DFT results

compound  space group  system  theory  result
Rb2HfIBr5  I4mm, No. 107  +0.75% shear, axes [110] and [001]  PET-OMat-S (machine-learned potential)  strain energy -0.019 meV/atom; shear stress σs 0.033 GPa
TlTeH  P-1, No. 2  +1.6% (100) biaxial strain  LDA  strain energy 1.235 meV/atom; average in-plane stress (tensile positive) 0.302 GPa
antifluorite Li2O  -  uniaxially strained by +0.8% along [110]  rigid-ion Morse (force field)  strain energy 0.245 meV/atom; uniaxial tensile stress (negative in compression) 1.188 GPa
ordered GaTe0.5Se0.5  R3m, No. 160  -1.5% (0001) biaxial strain  r2SCAN+D3(BJ)  strain energy 4.443 meV/atom; average in-plane stress (tensile positive) -1.689 GPa
ordered Ga0.5Al0.5BP2  Amm2, No. 38  -2% (001) biaxial strain  PET-MAD-S 1.6 (machine-learned potential)  strain energy 8.547 meV/atom; average in-plane stress (tensile positive) -4.501 GPa
MgGeP2  I-42d  +2.4% uniaxial strain along [001]  r2SCAN+D3(BJ)  strain energy 1.764 meV/atom; uniaxial tensile stress (negative in compression) 1.127 GPa
BaS3  Aea2, No. 41  +2.4% axial strain along [010] at fixed cross-section  LDA  strain energy 2.332 meV/atom; uniaxial tensile stress (negative in compression) 1.510 GPa
SrCu2O2  I4_1/amd, No. 141  uniaxially strained by +2% along [001]  r2SCAN  strain energy 2.372 meV/atom; uniaxial tensile stress (negative in compression) 2.575 GPa
SrPb3S4  R-3m, No. 166  +1% axial strain along [1-100] at fixed cross-section  r2SCAN  strain energy 0.794 meV/atom; uniaxial tensile stress (negative in compression) 0.935 GPa
Ca3Sb2S4Te2  R-3m, No. 166  +1.5% (0001) biaxial strain  MACE-MPA-0+D3(BJ) (machine-learned potential)  strain energy 3.141 meV/atom; average in-plane stress (tensile positive) 1.274 GPa
ordered Mg0.4Zn0.6S0.2Se0.8  R3m, No. 160  -0.8% (10-10) biaxial strain  r2SCAN+D3(BJ)  strain energy 0.971 meV/atom; average in-plane stress (tensile positive) -0.850 GPa
BC8 Si  -  uniaxially strained by +1.5% along [001]  PBEsol  strain energy 1.749 meV/atom; uniaxial tensile stress (negative in compression) 1.951 GPa
SrSnO3  Imma, No. 74  +6.75% shear, axes [001] and [100]  PBEsol  strain energy 10.42 meV/atom; shear stress σs 3.910 GPa
Pb3SnSe4  R-3m, No. 166  -3% (0001) biaxial strain  LDA  strain energy 13.38 meV/atom; average in-plane stress (tensile positive) -2.637 GPa
Y3CuSnS7  P6_3, No. 173  +2% (0001) biaxial strain  PBEsol  strain energy 3.570 meV/atom; average in-plane stress (tensile positive) 1.386 GPa
AuAgCl6  R-3, No. 148  -1.5% biaxial strain in (0001), no Poisson relaxation  LDA  strain energy 3.040 meV/atom; average in-plane stress (tensile positive) -1.656 GPa